First-principles data

crystal & case & functional & remark & result \\
\hline
low-density a-InGaZnO$_4$ (ρ = 5.53 g/cm³) & O atom (neighbours Ga at 1.83 Å (which has 4 O), Ga at 1.92 Å (4 O), In at 2.06 Å (5 O); 1.38 Å from the defect) at an O vacancy (charge +2; the missing O was bonded to 1 In, 2 Ga and 1 Zn; nearest metals Ga at 2.1 Å, Ga at 2.2 Å, In at 2.5 Å, Zn at 2.8 Å and Ga at 3.7 Å) & r2SCAN with a full core hole & such values missed their lab check; a learned potential made the glass & shift in the O K-edge absorption threshold with respect to the same atom without the defect 0.62 eV; centre-of-gravity shift of the O K-edge absorption spectrum with respect to the same atom in the defect-free cell 0.56 eV \\
methylated amorphous SiO2 (a model of SiOCH), with 2.8 Si-CH3 and 1.4 OH per nm² & bis(dimethylamino)dimethylsilane adsorbed, 1.45 nm² cell & transition-state theory on r2SCAN+rVV10 & not checked against measurements; one patch of a glass that a learned potential made; the slab may have a lower form & k$_B$ T² d ln k$_{des}$/dT for molecular desorption at 250 °C 0.82 eV; log₁₀ of the Arrhenius prefactor for desorption of the intact molecule, in s⁻¹, at 250 °C 18.3; 150 °C rate constant for desorption as the intact molecule, as log10(k/s⁻¹) 8.5; 250 °C rate constant for desorption as the intact molecule, as log10(k/s⁻¹) 10.4; 350 °C rate constant for desorption as the intact molecule, as log10(k/s⁻¹) 11.6; 450 °C rate constant for desorption as the intact molecule, as log10(k/s⁻¹) 12.5 \\